Ti(OMe)4 adsorbed on bare α-Al2O3(0001), coverage 0.73 per nm², intact by ωB97M-V//r²SCAN+rVV10 (remark: not checked against measurements; counts from the monomer, though the vapour can be largely dimers) => adsorbate binding energy E_b (more negative = stronger binding) -5.38 eV
inward diffusion of C at the Ta(110) surface, 1.6 C atoms/nm², from its most stable site on the surface to that up to 2.15 Å deep by rev-vdW-DF2 => overall activation energy (no ZPE) 1.31 eV, ZPE-corrected barrier minus uncorrected barrier -0.03 eV, kinetic prefactor (300 °C) 6.8e+12 s⁻¹
CHF3 on clean β-Ga2O3(010), coverage 0.73 per nm², intact by r²SCAN+rVV10 (remark: the surface is metastable, as it has a lower form) => slab deformation energy 0.06 eV, E_def(adsorbate) 0.06 eV, interaction energy of the deformed adsorbate and surface -0.82 eV, nonlocal vdW term of the adsorption energy -0.21 eV, ΔZPE of adsorption 0.03 eV, largest harmonic wavenumber of the adsorbed species 3155 cm^-1
amorphous Ta2O5 with 4.7 OH per nm², reaction Hf(NMe2)4 → Hf(NMe2)3* + NMe2* (Hf(NMe2)4 = tetrakis(dimethylamido)hafnium), 1.27 nm² cell by r²SCAN+rVV10 (remark: crowded by its periodic images; one patch of a glass that a learned potential made; the slab has a lower form) => d_TS(Hf–O) of the bond formed in the reaction 2.11 Å, d_TS(N–Ta) of the bond formed in the reaction 2.03 Å, Hf–N separation at the saddle point for the bond that breaks 3.09 Å, lower bound on the imaginary frequency along the reaction coordinate at the transition state 49 cm^-1
cubic InP in F-43m, missing P atom (VP), net spin 0 μB at charge +3 and 1 μB at charge +2 by DD-r²SCAN (remark: one charge is never the lowest (negative U); such values missed their lab check) => reorganization energy in charge state +3, from the optimized geometry of charge state +2 0.52 eV, Huang–Rhys factor S for relaxation in charge state +3 from the geometry of charge state +2 54, accepting-mode phonon energy ħΩ for charge state +3, along the +3/+2 configuration coordinate 9 meV, reorganization energy in charge state +2, from the optimized geometry of charge state +3 0.47 eV, Huang–Rhys factor S for relaxation in charge state +2 from the geometry of charge state +3 49, accepting-mode phonon energy ħΩ for charge state +2, along the +3/+2 configuration coordinate 9 meV
hydroxylated monoclinic ZrO2(-111) with 4.5 bridging OH nm⁻², HfCl4 adsorbed on a full inhibitor layer of acetylacetone (enol) (bound by Hacac + OH* → C5H7O2* + H2O; 3.0 per nm²), 1.33 nm² cell, gas at 10 Pa by transition-state theory on HSE06-D3(BJ)//r²SCAN+rVV10 (remark: not checked against measurements; the adsorbed precursor has a lower state, perhaps behind a barrier; with estimated vibrations) => lg θ_eq for molecular adsorption at 250 °C, with no reactions considered -8.7
Si in Fd-3m, ordered alloy with Ga substituting for 1 of 16 Si atoms, neutral Si15Ga cell of symmetry F-43m, in shear on (111) along [11-2], other stresses relaxed by r2SCAN meta-GGA (remark: not checked against measurements; earlier instabilities weren't tested) => theoretical shear strength at the first true-stress peak 8.47 GPa, engineering shear strain at peak shear stress 31.5 %, relative change in ideal shear strength τ_max vs. the pure host -10.4 %
Cl-covered Ge(111) with one adatom bound to each topmost Ge, etch step (*Ge)3GeCl + H2O(g) → (*Ge)2GeCl(OH) + *GeH (H2O breaking the Ge-Ge back bond), 1.25 nm² cell by transition-state theory on RPBE//r²SCAN+rVV10 (remark: r2SCAN+rVV10 missed its lab check on barriers) => decadic logarithm of the barrier-crossing frequency per vacant site in s⁻¹ from the gas at 1 Torr and 25 °C -44.5, decadic logarithm of the barrier-crossing frequency per vacant site in s⁻¹ from the gas at 1 Torr and 250 °C -24.6, decadic logarithm of the barrier-crossing frequency per vacant site in s⁻¹ from the gas at 1 Torr and 600 °C -13.8
(0001) surface of β-Si3N4 with 6.0 OH and 6.0 NH groups per square nanometre, reaction O-[C3H9Si]* + HfCl4 → O-HfCl3* + [C3H9Si]Cl at a full inhibitor layer of (dimethylamino)trimethylsilane (bound by SiMe3(NMe2) + H* → SiC3H9* + C2H7N; 2.0 per nm²), 1.50 nm² cell, gas at 10 Pa by transition-state theory on optB88-vdW//r²SCAN+rVV10 (remark: not checked against measurements; the slab has a lower form; with estimated vibrations) => log10(net TOF / s⁻¹) at 150 °C, without competing reactions -19.4, log10(net TOF / s⁻¹) at 250 °C, without competing reactions -15.9, log10(net TOF / s⁻¹) at 350 °C, without competing reactions -13.5
ScSi in Cmcm, 0.2 at.% excess Si by r²SCAN + dilute-defect thermodynamics (remark: this method missed its lab check on diffusion in compounds; a lower path may exist) => Q_eff ∥ c (300 °C, Si antisite-vacancy pair, formation + migration) 2.13 eV
two-atom system of uncharged H and Hg in free space, lowest electronic state found, classical scattering by the repulsive part of the potential, by centre-of-mass energy by scalar-relativistic CCSD(T) (remark: not checked against measurements) => momentum-transfer cross section at 100 eV 1.23 Å², momentum-transfer cross section at 300 eV 0.612 Å², momentum-transfer cross section at 1000 eV 0.239 Å², momentum-transfer cross section at 3000 eV 0.0877 Å²
α-cristobalite SiO2(101) at a single-silanol coverage of 4.9 groups/nm², etch step (*O)3ZrF + HF(g) → (*O)2ZrF2···*OH (HF adding across the Zr-O back bond; Zr in place of the reacting Si atom), 1.63 nm² cell by r²SCAN+rVV10 => ZPE(TS) − ZPE(separated reactants) 0.03 eV, vibrational zero-point correction to the product energy with respect to the infinitely separated reactants 0.11 eV
polar orthorhombic (Pca21) ZrO2 with Lu on 3.12% of the cation sites and Nb on 3.12% of the cation sites, stress-free, one quasi-random Zr30LuNbO64 cell, uniform polarization reversal with oxygen crossing the cation planes, through Pbcm by DFT-LDA (remark: not checked against measurements) => ferroelectric switching barrier 130.7 meV per formula unit, energy of the switched state relative to the initial state, with the dopant sites unchanged 0.1 meV per formula unit, half the switched polarization along c 66.1 μC cm⁻²
gaseous SnCl2(NCMe)⁻, doublet, in loosely held pieces, anion of: (acetonitrile)dichlorotin by ωB97X-D3(BJ) => zero-point vibrational energy 1.303 eV
pristine C54 TiSi2(001), surface Ti atom (bonded to 8 Si, and to In of the adsorbate; 0.1 Å below the adsorbate-free surface's top heavy atom) beside reacted InMe3 (split into C2H6In (on Si and Ti) and CH3 (on Si)), coverage 0.64 per nm² by PBEsol ΔSCF on r²SCAN+rVV10 geometries (remark: its lab check passed, but had no case like this; the thin slab distorts; the surface is metastable, as it has a lower form; other products may be lower) => E_B(Ti 2p3/2) − E_B(substrate Ti 2p3/2) 0.46 eV
AlN(10-10), with one OH on each top Al and one H on each top N, after adsorbing 2.2 HF per nm², 0.93 nm² cell by r²SCAN+rVV10 (remark: a rebuilt layer, which a real surface needn't reach; the starting surface has a lower form) => mean Bader charge of added F bonded to 1 Al -0.90 e, mean F-Al bond distance for added F coordinated to 1 Al 1.735 Å
W at the Σ11 (113)[1-10] symmetric tilt grain boundary in fcc Ir, 1.17 solute atoms per nm² by RPBE (remark: the same calculation in r2SCAN missed its lab check) => impurity segregation energy at its preferred segregation site, relative to its preferred site in bulk iridium (negative if bound) -0.05 eV
HfO4Zr in P21, substitutional Cr on the Hf site (CrHf), an ordered alloy by DD-RSH-CAM (remark: less sure for a partly filled d or f shell; this method missed its lab check) => (2−/1−) charge transition level above the VBM 4.74 eV, (2−/1−) charge transition level below the CBM 2.00 eV
ZrSi2 in Cmcm, Zr vacancy by RPBE (remark: the same calculation in r2SCAN missed its lab check on diffusion in compounds; a lower path may exist) => a-axis diffusion barrier 4.80 eV, Q_a (E_f + E_m), stoichiometric crystal at 300 °C 5.81 eV, migration energy along the c axis 4.93 eV, Q∥c (formation plus migration), stoichiometric crystal at 300 °C 5.94 eV
reaction Al(CH3)3* → Al(CH3)2* + CH3* on Al/Ni-terminated NiAl(110) precovered with 8.5 CO per nm², 0.94 nm² cell by rev-vdW-DF2 (remark: this method missed its lab check on clean surfaces' barriers; the barrier may be far too high, as the top wasn't joined to the reactant; any barrier to entering the layer is left out; no saddle, as the path falls straight to the products) => top of the proposed energy profile, with the gas-phase reactant as the zero of energy -0.10 eV
gaseous Ru(OAc), name: (acetato)ruthenium by CCSD(T)//ωB97X-D3(BJ) (remark: not checked against measurements) => vertical IE 7.83 eV, adiabatic ionization energy 7.38 eV, adiabatic electron affinity (AEA) 1.11 eV
cubic BN, substitutional Si on the N site (SiN) by r2SCAN meta-GGA (remark: the spin is unsure) => number of unpaired electrons (q = +1) 2, number of unpaired electrons (q = 0) 1, number of unpaired electrons (q = -1) 0.0
InGaZnO4 (amorphous, quench rate = 3 K/ps), O atom (neighbours Zn at 2.04 Å (which has 4 O), In at 2.15 Å (5 O), In at 2.18 Å (5 O), In at 2.18 Å (3 O); 2.98 Å from the defect) at an O vacancy holding one H (charge 0; as H on metal; the missing O was bonded to 3 In; nearest metals In at 2.1 Å, In at 2.1 Å, In at 2.2 Å, Zn at 2.9 Å and Ga at 3.5 Å) by HSE06 on r²SCAN geometries (remark: a learned potential made the glass; it may ionize in a larger cell; this form is never the stable one in HSE06) => local s spin magnetization inside the PAW sphere 0.009 electrons, l = 1 projected spin population in the atom's PAW augmentation sphere 0.040 electrons
a-In–Ga–Zn–O with cation ratio In:Ga:Zn = 5:1:6, In atom (bonded to 5 O and 1 H; to 6 O without the defect; 2.30 Å from the defect) at an O vacancy holding one H (charge +1; as H on metal; the missing O was bonded to 4 In; nearest metals In at 1.9 Å, In at 2.3 Å, In at 2.3 Å, In at 2.4 Å and In at 3.8 Å) by LAK on r²SCAN geometries (remark: such values missed their lab check, which had only other elements; a learned potential made the glass) => ¹¹⁵In NMR quadrupolar coupling parameter C_Q -262 MHz
defect of charge +2 consisting of holes self-trapped as a peroxide in an amorphous oxide of indium, gallium and zinc in the atomic ratio 4:1:1, on atoms within a few Å of an O site at the top of the valence band, originally bonded to Zn at 1.92 Å, Zn at 1.92 Å, In at 2.04 Å, Fermi level at the conduction band minimum, against the perfect film by HISS (remark: a learned potential made the glass; not checked against measurements, and a related check on crystals missed; one site in one model) => E^f (q = +2) 3.32 eV
gas-phase dissociative ionization e⁻ + MnCp(NH2) → Mn(NH2) + Cp⁺ + 2 e⁻ by ωB97M-V//ωB97X-D3(BJ) (remark: not checked against measurements; a ground state's spin is unsure) => reaction threshold energy from thermochemistry at 0 K 11.80 eV
interstitial O in amorphous In-Ga-Zn oxide (In:Ga:Zn = 1:3:6), at a site where it rests at charge 0 as a peroxide ion, with O bonded to Ga at 1.94 Å, Ga at 1.97 Å, Zn at 2.35 Å, and O bonded to Zn at 2.06 Å, Zn at 2.32 Å, Zn at 2.49 Å by r2SCAN meta-GGA (remark: a learned potential made the glass; not checked against measurements, and a related check on crystals missed; a single hole may be bound too weakly; one site in one model; a lower form of another sort isn't counted; the holes would rather be in the valence band) => (2−/1−) charge transition level below the CBM 1.42 eV, (2−/1−) charge transition level above the VBM -0.23 eV
the gas-phase ion-pair formation e⁻ + HfCl(OMe) → HfCl⁺ + OCH3⁻ + e⁻ by PBE0-D3(BJ)//ωB97X-D3(BJ) (remark: not checked against measurements; the spin-orbit correction may lower a closed shell slightly too much) => reaction threshold energy from thermochemistry at 0 K 10.70 eV
the gas-phase dissociation SiMe2(NEt2)⁺ → SiMe(NEt2) + CH3⁺ by ωB97M-V//ωB97X-D3(BJ) (remark: not checked against measurements) => D(0 K) 6.49 eV
unimolecular decomposition of the isolated Mo(C4H6)(CO)2 cation to Mo(C4H6)(CO) + CO⁺, ligand: butadiene by ωB97M-V//ωB97X-D3(BJ) (remark: not checked against measurements; a ground state's spin is unsure) => D(0 K) 9.02 eV
gas-phase reaction Ru(C2H5)Cp(CO) + cyclo[NHSiH2NHSiH2] → RuH(cyclo[NSiH2NHSiH2])(C2H5)Cp(CO), second reactant: a molecular model of a silazane ring of two Si; surface modeled: silicon nitride by transition-state theory with Eckart tunneling on PW6B95-D3(BJ)//ωB97X-D3(BJ) (remark: not checked against measurements; a structure keeps a stray imaginary mode) => log10 k at 100 °C (high-pressure limit, k in cm³ molecule⁻¹ s⁻¹) -26.5, log10 k at 200 °C (high-pressure limit, k in cm³ molecule⁻¹ s⁻¹) -24.2, log10 k at 300 °C (high-pressure limit, k in cm³ molecule⁻¹ s⁻¹) -22.6, log10 k at 400 °C (high-pressure limit, k in cm³ molecule⁻¹ s⁻¹) -21.5
pristine Mo(110), C atom (in C12H11Mo; bonded to H and 2 C, and to Mo of the surface) of reacted Mo(C6H6)2 (split into C12H11Mo (on Mo) and H (on Mo)), coverage 0.89 per nm² by PBEsol ΔSCF on r²SCAN+rVV10 geometries (remark: its lab check passed, but had no case like this; other products may be lower) => Fermi-referenced C 1s XPS binding energy calibrated to a single measured peak 284.18 eV